DFT results

DFT-PBE run on In2ScSbSe2Te4, two-dimensional crystal, in the Bi2ScSbSe2Te4 lattice (remark: doubtful) finished: VBM depth below vacuum = 5.5 eV
DFT-r2SCAN run on GeSb2Se2Te2, two-dimensional crystal (remark: doubtful) finished: VBM depth below vacuum = 4.5 eV
DFT-HSE06 run on WS2, two-dimensional crystal, in-plane strain: +2.4%, biaxial finished: VBM depth below vacuum = 6.0 eV
DFT-PBE run on Mg4I5Br3, two-dimensional crystal, in-plane strain: +4.5%, biaxial finished: VBM depth below vacuum = 6.8 eV
PBE+SOC run on Ga2SeS, two-dimensional crystal, in-plane strain: +1%, biaxial finished: VBM depth below vacuum = 5.9 eV
DFT (LDA) run on BiSbI6, two-dimensional crystal finished: VBM depth below vacuum = 6.3 eV
DFT-PBEsol run on BiAsSe2Te, two-dimensional crystal (remark: doubtful) finished: VBM depth below vacuum = 5.7 eV
DFT-PBEsol run on InNbN2Br2, two-dimensional crystal (remark: doubtful) finished: VBM depth below vacuum = 6.0 eV
DFT-r2SCAN run on SnGeSSe3, two-dimensional crystal (remark: doubtful) finished: VBM depth below vacuum = 6.1 eV
revPBE run on FeInO2Cl2, two-dimensional crystal (remark: doubtful) finished: VBM depth below vacuum = 6.5 eV
DFT-PBE run on CrI2, sheet finished: VBM depth below vacuum = 4.8 eV
PBE+D3(BJ) run on MgGe2O3, two-dimensional crystal finished: VBM depth below vacuum = 4.7 eV
DFT-PBEsol run on MoS2, two-dimensional crystal finished: VBM depth below vacuum = 5.9 eV
PBEsol+D3 run on Bi2InSbS6, two-dimensional crystal (remark: doubtful) finished: VBM depth below vacuum = 5.9 eV
HSE06+D3(BJ) run on InGaSe2, sheet (remark: doubtful: the step to a band edge, which was taken from another method's bands, may not hold here) finished: VBM depth below vacuum = 6.4 eV
DFT-PBEsol run on W2Se3S, two-dimensional crystal (remark: doubtful) finished: VBM depth below vacuum = 5.1 eV
DFT-r2SCAN run on ScSbSeTe2, two-dimensional crystal (remark: doubtful) finished: VBM depth below vacuum = 6.1 eV
DFT (LDA) run on SnO, two-dimensional crystal, in-plane strain: +1%, biaxial finished: VBM depth below vacuum = 5.6 eV
DFT-PBE run on GeBi2Te4, sheet, -1% uniaxial strain along a shortest lattice vector (remark: doubtful) finished: VBM depth below vacuum = 4.6 eV
DFT (LDA) run on CrBr3, two-dimensional crystal finished: VBM depth below vacuum = 6.3 eV
HSE06@PBE run on Sb2SeTe2, two-dimensional crystal, in-plane strain: +1.5%, biaxial (remark: doubtful) finished: VBM depth below vacuum = 5.7 eV
DFT-PBE run on In8Te4Se3S, two-dimensional crystal (remark: doubtful) finished: VBM depth below vacuum = 5.4 eV
HSE03 run on CuAlI4, two-dimensional crystal, in-plane strain: -0.5%, biaxial finished: VBM depth below vacuum = 5.6 eV
DFT-PBE run on HfZrS4, two-dimensional crystal, in-plane strain: +6%, biaxial finished: VBM depth below vacuum = 6.6 eV